Simulation summary

NaCa2GaF8 (Cmmm) / r²SCAN / effective mass of holes in the a direction: 7.3 m0 / hole effective mass along the b axis: 21 m0
monoclinic Na<sub>2</sub>LiGaI<sub>4</sub> (P2/m) / r²SCAN+rVV10 / hole effective mass at 17° from the c* axis: 0.69 m0 / hole effective mass along the b axis: 1.4 m0 / valence-band hole effective mass at an angle of 17° to a: 5.2 m0